{"formula": "bare W(110)", "case": "C atom (bonded to 2 H, C and Al, and to W of the surface; C-C 1.52 Å, C-Al 2.16 Å, C-surface W 2.44 Å) of intact adsorbed AlEt3, coverage 0.88 per nm²", "xc": "RPBE ΔSCF on r2SCAN+rVV10 geometries", "remark": "its lab check passed, but had no case like this; at best metastable, as a reacted form is lower", "BE(C 1s) relative to the Fermi edge with single-line experimental calibration [eV]": 284.22}
{"formula": "ordered Mg₀.₁₂₅Zn₀.₈₇₅Se", "sg": "F-43m, no. 216", "case": "Ta_{Mg} defect, an ordered alloy", "xc": "DFT (r2SCAN)", "Q_Bader(Ta), q = +3 [e]": 1.91, "Q_Bader(Ta), q = +2 [e]": 1.73, "Q_Bader(Ta), q = +1 [e]": 1.51}
{"formula": "adsorbate-free β-Si₃N₄(10-10)", "case": "surface Si atom (bonded to 3 N; 0.1 Å below the adsorbate-free surface's top heavy atom; one of 2 alike) beside reacted WF6 (split into F4W (on N) and 2 × F (on Si)), coverage 0.76 per nm²", "xc": "HSE06 ΔSCF on r2SCAN+rVV10 geometries", "remark": "its lab check passed, but had no case like this; other products may be lower", "E_B(Si 2p3/2) (adsorbate-free surface E_vac = 0, calibrated to one experimental line) [eV]": 108.64, "XPS chemical shift of Si 2p3/2 from the substrate component [eV]": 1.20}
{"formula": "reaction Ru(CH2CHCHCH2)(PhEt)* → Ru(CH2CHCHCH2)* + PhEt* on Ru(0001) precovered with 7.5 O per nm²", "case": "1.59 nm² cell, PhEt: ethylbenzene", "xc": "RPBE//rev-vdW-DF2", "remark": "an adsorbate's ring lies on the surface, and has nearly left its metal; an adsorbed state may be short-lived; the saddle is mainly another motion than the bond's breaking; the reactant is unbound in this method, so this means little", "reaction barrier measured from the adsorbed reactant [eV]": 0.10}
{"formula": "α-cristobalite SiO₂(101) with single silanols (one OH per surface Si) at 4.9 per nm²", "case": "reaction O-Sb(OEt)2* + H2O + H2O → O-Sb(OH)(OEt)* + EtOH + H2O (co-reactant's ligand exchange; following O-H* + Sb(OEt)3 → O-Sb(OEt)2* + EtOH; the grafted Sb is bonded to one O of the surface), 1.63 nm² cell", "xc": "transition-state theory on RPBE//r2SCAN+rVV10", "remark": "r2SCAN+rVV10 missed its lab check on barriers", "log10 k (s⁻¹) for barrier crossing from the adsorbed state, 100 °C": -0.3, "log10 k (s⁻¹) for barrier crossing from the adsorbed state, 200 °C": 2.3, "log10 k (s⁻¹) for barrier crossing from the adsorbed state, 300 °C": 3.9, "log10 k (s⁻¹) for barrier crossing from the adsorbed state, 400 °C": 5.0}
{"formula": "monoclinic Ga₂O₃", "case": "nearest-neighbor V_{O}–C_{O} pair, on the O site with 4 Ga neighbours at a mean 2.01 Å and the O site with 3 Ga neighbours at a mean 1.87 Å, net spin 1 μB at charge +3 and 0 μB at charge +2", "xc": "DD-r2SCAN + one-dimensional multiphonon theory with HSE06 coupling", "remark": "one charge is never the lowest (negative U); the pair isn't bound at some charges; the host also self-traps holes; from an extrapolated curve; the repulsion is overstated; such values missed their lab check badly, and real capture can be far faster", "hole-capture cross section of the +2 charge state at room temperature, direct multiphonon process [cm²]": 3.7e-24}
{"formula": "*SiF₂(CH₃)₂ → *SiF(CH₃)₂ + *F over Pt(111)", "xc": "rev-vdW-DF2", "remark": "not checked against measurements", "reaction energy at infinite separation of the adsorbed species [eV]": 1.12}
{"formula": "reaction Ni(iPr-dad)* → Ni* + iPr-dad* on Ni/Si-terminated NiSi(111)", "case": "iPr-dad: 1,4-diisopropyl-1,4-diazabutadiene", "xc": "harmonic transition-state theory on r2SCAN+rVV10//rev-vdW-DF2", "remark": "the same calculation in rev-vdW-DF2 missed its lab check on barriers; the saddle has no imaginary mode on a rigid slab", "decadic logarithm of the forward rate coefficient in s⁻¹ at 200 °C": 1.6}
{"formula": "gas-phase ligand exchange TaCp(CO)4 + AlCl3 → TaCl(CO)4 + AlCpCl2", "xc": "transition-state theory with Eckart tunneling on PW6B95-D3(BJ)//ωB97X-D3(BJ)", "remark": "not checked against measurements", "log10 of the high-pressure-limit rate constant (cm³ molecule⁻¹ s⁻¹) at 100 °C": -28.3, "log10 of the high-pressure-limit rate constant (cm³ molecule⁻¹ s⁻¹) at 200 °C": -24.1, "log10 of the high-pressure-limit rate constant (cm³ molecule⁻¹ s⁻¹) at 300 °C": -21.7, "log10 of the high-pressure-limit rate constant (cm³ molecule⁻¹ s⁻¹) at 400 °C": -20.6}
{"formula": "protolysis reaction CH₃OH + Si(CH₃)₂(N(CH₃)₂)(OCH₃) → CH₄ + Si(CH₃)(N(CH₃)₂)(OCH₃)₂ in the gas phase", "xc": "PW6B95-D3(BJ)//ωB97X-D3(BJ)", "enthalpy change from reactants to products at 298 K [kJ/mol]": -120.8}
{"formula": "chlorine interstitial defect in amorphous In-Ga-Zn oxide of metal composition In:Ga:Zn = 3:1:1", "xc": "HSE06 (relaxed in HSE06)", "remark": "a learned potential made the glass; not checked against measurements; a lower hop is often missed; one hop doesn't show how mobile it is", "σ over sites of the minimum single-hop migration barrier, Cl at q = -1 [eV]": 0.51}
{"formula": "monoclinic ZrO2", "sg": "P21/c", "case": "C on O's site next to Y on Zr's site, in its lowest form at each charge", "xc": "DFT (r2SCAN)", "remark": "not checked against measurements", "(2+/0) CTL above the VBM [eV]": 2.42, "pressure coefficient of the (+2/0) charge transition level with respect to the valence band edge [meV/GPa]": 24, "linear pressure coefficient of E_CBM − ε(+2/0) [meV/GPa]": -24}
{"formula": "ZrSi", "sg": "Cmcm", "case": "added Zr atom, having taken the site of one Si, which it pushed off", "xc": "LAK + defect scattering theory", "remark": "not checked against measurements; may not be converged with the cell's size; less reliable, as a host atom has left its site", "Tr(Δρ_0)/(3c) (c → 0) [μΩ cm per at.%]": 73.4}
{"formula": "rutile TiO₂ codoped with 1 Ga_Ti and 1 Sb_Ti per 16 f.u.", "case": "lowest arrangement found, stress-free, space group Fmm2, the ideal rutile cell's axes a ≤ b, single domain at 0 K and fixed strain", "xc": "r2SCAN+rVV10 with PBEsol's Born charges and ε∞", "remark": "this method missed its lab check; functionals disagree over twofold along one direction; the cell is polar, so this may be a frozen ferroelectric's response; undoped rutile TiO2 comes out much too soft", "directionally averaged static relative permittivity ε_r": 291, "a-axis static dielectric constant": 270, "total (electronic + ionic) dielectric constant along b": 270, "static dielectric constant along c": 334}
{"formula": "amorphous In-Ga oxide (In:Ga = 2:1)", "case": "O atom (bonded to 3 In and 1 Ga; 3.16 Å from the defect) at an O vacancy (charge +2; the missing O was bonded to 2 In and 2 Ga; nearest metals In at 1.8 Å, Ga at 2.1 Å, In at 2.2 Å, Ga at 2.6 Å and Ga at 3.4 Å)", "xc": "HSE06 on r2SCAN geometries", "remark": "such values missed their lab check; a learned potential made the glass; includes a lasting rearrangement of the glass; the sign means little, as η is near 1", "¹⁷O QCC (C_Q) [MHz]": 2.58}
{"formula": "reaction MoH2Cp2(g) + 4 SiCl4(g) + 4 H2(g) → MoSi2(s) + 2 cyclo[CH(SiCl3)CHCHCHCH](g) + 10 HCl(g)", "xc": "optB88-vdW//rev-vdW-DF2", "remark": "this method missed its lab check, putting depositions too far uphill", "electronic energy of reaction [eV]": 6.51, "Gibbs free energy of reaction at 200 °C and 1 bar partial pressure of each gas [eV]": 4.03, "Gibbs free energy of reaction at 300 °C and 1 bar partial pressure of each gas [eV]": 3.52, "Gibbs free energy of reaction at 400 °C and 1 bar partial pressure of each gas [eV]": 3.00}
{"formula": "2H-MoSe₂ (space group P63/mmc) doped with 2.0×10²¹ cm⁻³ fluorine occupying 6.25% of the selenium sites", "case": "bulk layered crystal, periodic array of neutral dopants, at the undoped r2SCAN+rVV10 lattice, site symmetry m, no spin-orbit coupling", "xc": "TASK on r2SCAN+rVV10 geometries", "remark": "not checked against measurements; another form is close in energy, and other methods may prefer it", "change in VBM energy due to doping, with the host atom cores as reference [eV]": -0.036, "unfolded spectral weight of the valence band maximum [%]": 94, "F character at the top of the valence band [%]": 0.6, "exchange splitting of the valence band maximum (minority minus majority spin) [eV]": 0.068, "ΔE_C on doping (host-core aligned) [eV]": 0.039, "Bloch character retained by the conduction band edge [%]": 69}
{"formula": "zircon-type HfSiO₄", "case": "nearest-neighbor N_{O}–B_{Si} pair, charge -1, spin 1/2, about Cs symmetry, nucleus: Si with 4 O at 1.62 to 1.63 Å, 4.12 Å from the atom with the most spin", "xc": "hybrid DFT (HSE06)", "Voronoi atomic spin population ρ [electrons]": 0.000}
{"formula": "TaCp(CO)4 adsorbed on N-terminated ε-TaN(10-11)", "xc": "r2SCAN+rVV10//rev-vdW-DF2", "remark": "the same calculation in rev-vdW-DF2 missed its lab check", "surface binding energy of the adsorbate, E_b (negative if bound) [eV]": -4.39, "ΔE_form (ref. Ta(s), CH₄(g), H₂O(g), H₂(g)) [eV]": 10.43}
{"formula": "the aqueous conversion of [Cd(SO4)(OH)(H2O)3]⁻ (distorted trigonal bipyramidal, singlet, ligand bound by 1 sulfuryl O) to [Cd(SO4)(OH)(H2O)2]⁻ (tetrahedral, singlet, ligand bound by 1 sulfuryl O)", "case": "balanced by liquid water; ligand, in any protonation state: sulfate", "xc": "ωB97M-V/SMD//B3LYP-D4 with no outer waters", "remark": "not checked against measurements", "ΔG⦵ at 25 °C [kJ/mol]": 2.2}
{"formula": "gas-phase formation of GeHCl₃ and GeH₃Cl from GeCl₄ and GeH₄ via ligand exchange", "xc": "transition-state theory with Eckart tunneling on r2SCAN-D4//ωB97X-D3(BJ)", "remark": "not checked against measurements", "log10 of the high-pressure-limit rate constant (cm³ molecule⁻¹ s⁻¹) at 100 °C": -36.6, "log10 of the high-pressure-limit rate constant (cm³ molecule⁻¹ s⁻¹) at 200 °C": -31.6, "log10 of the high-pressure-limit rate constant (cm³ molecule⁻¹ s⁻¹) at 300 °C": -28.3, "log10 of the high-pressure-limit rate constant (cm³ molecule⁻¹ s⁻¹) at 400 °C": -25.9}
{"formula": "a CuInP2S6-type monolayer of CuLaP2Se6", "case": "uniform polarization reversal at fixed lattice, starting with the dipole pointing up, s is the path length over all atoms", "xc": "r2SCAN+rVV10", "remark": "not checked against measurements", "energy relative to the start at s = 0.27 Å [meV per 10-atom cell]": 17.0, "energy relative to the start at s = 0.55 Å [meV per 10-atom cell]": 53.5, "energy relative to the start at s = 0.86 Å [meV per 10-atom cell]": 88.7, "energy relative to the start at s = 1.18 Å [meV per 10-atom cell]": 106.1, "energy relative to the start at s = 1.46 Å [meV per 10-atom cell]": 108.7, "energy relative to the start at s = 1.74 Å [meV per 10-atom cell]": 108.7}
{"formula": "Sr:Hf₀.₅Zr₀.₅O₂ in the antipolar Pbca phase, 3.12 cation% Sr, with compensating V_O on 1.56% of O sites", "case": "clamped to the polar phase's (111) plane at 0% biaxial strain, in its own lowest orientation, one quasi-random Zr16Hf15SrO63 cell", "xc": "HSE06 on r2SCAN+rVV10 geometries", "remark": "not checked against measurements", "calculated E_g (counting any defect levels) [eV]": 5.58}
{"formula": "C", "sg": "Fd-3m", "case": "Mg on C's site next to a vacancy of C, charge -2, spin 1, about D3d symmetry, nucleus: C with 4 C at 1.50 to 1.55 Å, 1.5 Å from the atom with the most spin, mean of 6 alike", "xc": "PBEsol on HSE06 geometries", "isotropic ¹³C hyperfine coupling constant [MHz]": -3.79, "dipolar part of the ¹³C hyperfine interaction, (A∥ − A_iso)/2 [MHz]": 0.41, "Voronoi atomic spin population ρ [electrons]": 0.001}